Simulation summary

- GaAs (F-43m) with Sn replacing 1.56% of the Ga atoms (3.4×10²⁰ cm⁻³), periodically doped with neutral impurities, r2SCAN cell parameters from before doping, excluding SOC: LAK on r2SCAN geometries (remark: not checked against measurements; the sampled k-points may miss some valleys) height of the Fermi level above the conduction band bottom in the undoped crystal with the same free-electron density and a uniform neutralising background 0.479 eV